Calculated properties

crystal & symmetry & system & method & remark & substitution energy [eV] \\
\hline
BaPt$_2$Zn$_4$ & P4$_2$/mnm & Ir$_\text{Pt}$, 1 in every 8 substituted & PET-OMAD-S (machine-learned potential) & - & 1.1 \\
InGa$_5$As$_3$Sb$_3$ & P1 & Hg$_\text{Ga}$ (site 4 of 5), 1 in every 20 substituted & AM05 & doubtful: it includes the strain energy of another functional's geometry & 0.9 \\
Pd6Ge2Sb & P31m & Pb substituting for Sb, 1 in 6 & BEEF-vdW & doubtful: it includes the strain energy of another functional's geometry & 0.8 \\
trilead tetraoxide (Pb$_3$O$_4$) & Pbam & Bi$_\text{Pb}$ (site 1 of 2), 1 in every 12 substituted & MACE-MPA-0 (machine-learned potential) & - & -0.3 \\
TiSiC$_2$ & Pmc2$_1$ & Hf$_\text{Ti}$, 1 in every 8 substituted & TM & - & 0.0 \\
Ba$_2$AuInO$_4$ & P4/mmm & Cd$_\text{In}$, 1 in every 4 substituted & DFT-HSE06 & - & 3.2 \\
Li$_8$N$_2$Te & I4$_1$md & P$_\text{Te}$, 1 in every 4 substituted & r²SCAN+D3(BJ)-ATM & - & 2.2 \\
ordered GaTe$_{0.25}$Se$_{0.75}$ & Pmn2$_1$ & Al$_\text{Ga}$ (site 3 of 4), 1 in every 16 substituted & rVV10 & - & -0.4 \\
Cu2ZnGeTe4 & I-4 & Zr substituting for Zn, 1 in 4 & TM & doubtful: it includes the strain energy of another functional's geometry & 0.3 \\
kesterite AZTS & - & Ge$_\text{Sn}$, 1 in every 4 substituted & DFT-PBEsol & - & 0.1 \\
CaPd$_2$GeSi & I4mm & Al$_\text{Si}$, 1 in every 5 substituted & DFT-r2SCAN & - & 0.1 \\
MgMnIn$_4$S$_8$ & R3m & P$_\text{S}$ (next to 3 In and 1 Mg), 1 in every 16 substituted & SevenNet-l3i5 (machine-learned potential) & not the ground state & 1.6 \\
Rb$_2$Sb$_2$Al$_2$O$_7$ & P$\bar{3}$m1 & F$_\text{O}$ (5-fold site), 1 in every 14 substituted & SevenNet-0 (machine-learned potential) & - & -0.3 \\
BiN9 & P-1 & O substituting for N (site 1 of 9), 1 in 36 & r²SCAN+D3(BJ)-ATM & - & -0.2 \\
titanite-type CaGe$_2$O$_5$ & C2/c & Si$_\text{Ge}$ (6-fold site), 1 in every 8 substituted & DFT-HSE06 & doubtful: it includes the strain energy of another functional's geometry & -2.8 \\
In$_3$P$_2$As & P1 & S$_\text{P}$ (site 1 of 3), 1 in every 12 substituted & DFT-r2SCAN & doubtful & -0.1 \\
Pb$_7$S$_2$Te$_5$ & P$\bar{1}$ & Al$_\text{Pb}$ (next to 6 Te), 1 in every 14 substituted & r²SCAN+SOC & doubtful: it includes the strain energy of another functional's geometry & 0.5 \\
Rh2O3(II)-type aluminum(III) oxide & - & Zr$_\text{Al}$, 1 in every 16 substituted & PET-OMat-S (machine-learned potential) & doubtful: the cell isn't fully relaxed & 1.0 \\
Pb$_7$HgTe$_8$ & Pmmm & Se$_\text{Te}$ (site 1 of 5), 1 in every 16 substituted & optB86b-vdW & doubtful: it includes the strain energy of another functional's geometry & -0.3 \\
AuAl$_7$ & Fm$\bar{3}$m & In$_\text{Al}$ (next to 12 Al), 1 in every 56 substituted & r²SCAN+rVV10 & - & 1.0 \\
ilmenite-type magnesium metagermanate & - & Ru$_\text{Ge}$, 1 in every 8 substituted & DFT-r2SCAN & - & 2.8 \\
CaPtPdIn & F-43m & Hf substituting for Ca, 1 in 8 & DFT-PBEsol & - & -1.0 \\
ZrRh$_3$Zn$_2$ & P$\bar{3}$m1 & Nb$_\text{Zr}$, 1 in every 6 substituted & DFT-HSE06 & doubtful: it includes the strain energy of another functional's geometry & 0.9 \\
wolframite-type NiMoO4 & P2/c & Rh substituting for Mo, 1 in 8 & DFT-r2SCAN & not the ground state & 6.6 \\